Crystal & Space group & System & Method & Remark & Ionization potential [eV] \\
\hline
Ga$_3$Al$_2$NP$_4$ & Cm, monoclinic & (010) facet, 3.7-Å-thick slab & HSE06 hybrid DFT & - & 6.4 \\
Cd5STe4 & R3m & (11-20) surface, 6.8 Å film & GGA-PBEsol & - & 5.4 \\
GaAlN2 & Pna21 & (010) surface, 9.4 Å film & WC & - & 5.9 \\
VPt3S4Se4 & Pm & sheet, 2 layers & vdW-DF & doubtful & 5.4 \\
PbCO$_2$Cl & C2/m, monoclinic & (110) facet, 16.6-Å-thick slab & GGA-PBEsol & - & 6.4 \\
RuWO$_5$ & Amm2, orthorhombic & (110) facet, 4.0-Å-thick slab & HSE06 hybrid DFT & doubtful: the run may have ended in a false, metastable or unconverged electronic or spin state & 7.6 \\
ScTlGeBr6 & P312 & (11-20) face, 10.5 Å thick film & HISS+SOC & - & 7.2 \\
Ba$_2$CaWO$_6$ & C2/m, monoclinic & (010) facet, 11.8-Å-thick slab & r2SCAN meta-GGA & - & 5.3 \\